Within r2SCAN+D3(BJ), S3Se2TeTi3 (space group P3m1) is found to have a mean atomic volume of 21.5 A^3/atom. Within GGA-PBEsol, MgO6Zn5 (space group P31m) is found to have a mean atomic volume of 11.8 A^3/atom. Within GGA-PBEsol, Au3S4Ta (space group P-43m) is found to have a mean atomic volume of 25.2 A^3/atom. Within vdW-DF-cx, MgCd3S4 (space group P3m1) is found to have a mean atomic volume of 24.5 A^3/atom. KS5Tl (space group Cm) was studied in GGA-PBEsol, where its mean atomic volume equals 25.8 A^3/atom. Within GGA-PBEsol, PdPtSr2 (space group R3m) is found to have a mean atomic volume of 32.4 A^3/atom. Within HSE, CaMgSrTe3 (space group C2/c) is found to have a mean atomic volume of 32.0 A^3/atom. Within GAM, Ga4Ta3 (space group Immm) is found to have a mean atomic volume of 16.3 A^3/atom.